Computed values

An O atom (bonded to 3 In and 1 Zn; 3.03 Å from the defect) at an O vacancy (charge +2; the missing O was bonded to 3 In and 1 Zn; nearest metals Zn at 1.8 Å, In at 2.5 Å, In at 2.7 Å, In at 2.7 Å and Zn at 3.0 Å) in amorphous InZnO_x (In/Zn = 1/1) was studied in r2SCAN (remark: such values missed their lab check; a learned potential made the glass; includes a lasting rearrangement of the glass; the sign means little, as η is near 1), where its ¹⁷O NMR quadrupolar coupling parameter C_Q equals -1.36 MHz and its EFG tensor asymmetry equals 0.93. Within LAK on r2SCAN geometries, an O atom (bonded to 1 In and 3 Zn; to 3 Zn without the defect; 2.47 Å from the defect) at interstitial H (charge -1; as a hydroxyl; nearest metals In at 2.6 Å, Zn at 2.7 Å, In at 2.7 Å, Zn at 2.9 Å and Zn at 2.9 Å) in amorphous InZnO_x (In/Zn = 1/3) (remark: such values missed their lab check; a learned potential made the glass; it may ionize in a larger cell; metals trap two of the electrons, and in HSE06 such forms are almost never as stable as charge +1; includes a lasting rearrangement of the glass) is found to have a ¹⁷O NMR quadrupolar coupling parameter C_Q of -2.29 MHz. Within LAK on r2SCAN geometries, an O atom (of a hydroxyl; neighbours Zn at 2.02 Å (which has 4 O), In at 2.15 Å (6 O), In at 2.26 Å (6 O); H at 1.003 Å; 1.0 Å from the defect) at interstitial H (charge +1; as a hydroxyl; nearest metals Zn at 2.2 Å, Zn at 2.5 Å, In at 2.6 Å, In at 2.6 Å and In at 2.8 Å) in amorphous InZnO_x (In/Zn = 1/2) (remark: such values missed their lab check; a learned potential made the glass) is found to have a ¹⁷O NMR quadrupolar coupling parameter C_Q of -4.58 MHz and an EFG tensor asymmetry of 0.32. An O atom (bonded to 2 Ga and 2 Zn; 3.14 Å from the defect) at interstitial H (charge -1; as H on metal; nearest metals Zn at 1.6 Å, Zn at 1.7 Å, Zn at 2.8 Å, Ga at 3.0 Å and Zn at 3.1 Å) in amorphous Ga-Zn oxide (Ga:Zn = 2:1) was studied in LAK on r2SCAN geometries (remark: such values missed their lab check; a learned potential made the glass; usually not the lowest form at this charge), where its ¹⁷O NMR quadrupolar coupling parameter C_Q equals 2.46 MHz.